{"formula": "Sr3Rh8B6(013) surface", "sg": "Fmmm", "xc": "r²SCAN", "WF [eV]": 3.40}
{"formula": "NiAl2", "sg": "Fm-3m", "case": "(110) surface, no spin", "xc": "r²SCAN", "WF [eV]": 4.57}
{"formula": "B2 SmRh(111) surface", "xc": "r²SCAN", "WF [eV]": 3.14}
{"formula": "V13Re2(011) surface", "sg": "P-1", "xc": "r²SCAN", "WF [eV]": 4.00}
{"formula": "ScTi2N3(103) surface", "sg": "Immm", "xc": "r²SCAN", "WF [eV]": 2.46}
{"formula": "L12 TiPd3", "sg": "Pm-3m", "case": "(110) surface", "xc": "r²SCAN", "WF [eV]": 4.36}
{"formula": "Zr2Si", "sg": "I4/mcm", "case": "(001) surface", "xc": "r2SCAN+rVV10", "WF [eV]": 4.31}
{"formula": "Ta2Cr2C3(10-14) surface", "sg": "R-3m", "case": "spin-restricted", "xc": "GGA-PBEsol", "WF [eV]": 3.58}
{"formula": "Ta3Zn3N(110) surface", "sg": "Fd-3m", "xc": "r²SCAN", "WF [eV]": 4.42}
{"formula": "Ta2Si(210) surface", "sg": "Pnma", "xc": "r²SCAN", "WF [eV]": 4.50}
{"formula": "BaCu4As2", "sg": "R-3m", "case": "(11-20) surface", "xc": "r2SCAN+rVV10", "WF [eV]": 3.57}
{"formula": "Rh2TaGa(112) surface", "sg": "I4/mmm", "xc": "r²SCAN", "WF [eV]": 4.53}
{"formula": "YCu4Si2(151) surface", "sg": "Cmmm", "xc": "r²SCAN", "WF [eV]": 4.17}
{"formula": "CaCo2Si2(001) surface", "sg": "I4/mmm", "case": "spin-restricted", "xc": "r²SCAN", "WF [eV]": 1.93}
{"formula": "hexagonal FeGe(10-13) surface", "sg": "P6/mmm", "xc": "r²SCAN", "WF [eV]": 4.67}
{"formula": "KSr6(21-31) surface", "sg": "R-3", "xc": "r²SCAN", "WF [eV]": 2.58}
{"formula": "Y3GeTe2(103) surface", "sg": "Immm", "xc": "r2SCAN+rVV10", "WF [eV]": 3.19}
{"formula": "CrB-type MoB(130) surface", "xc": "r²SCAN", "WF [eV]": 4.71}
{"formula": "SrCdBi2(118) surface", "sg": "I4/mmm", "xc": "r2SCAN+rVV10", "WF [eV]": 3.57}
{"formula": "Nb4MoMn(213) surface", "sg": "P4/mmm", "case": "spin-restricted", "xc": "r²SCAN", "WF [eV]": 3.75}
{"formula": "Zr6ON2(010) surface", "sg": "Pnnm", "xc": "r²SCAN", "WF [eV]": 3.30}
{"formula": "AgSbTe(010) surface", "sg": "Pnma", "xc": "r²SCAN", "WF [eV]": 4.97}
{"formula": "YMg4Pd", "sg": "Cmcm", "case": "(011) surface", "xc": "r²SCAN", "WF [eV]": 3.26}
{"formula": "cubic perovskite BaNbO3(100) surface", "sg": "Pm-3m", "xc": "r²SCAN", "WF [eV]": 1.83}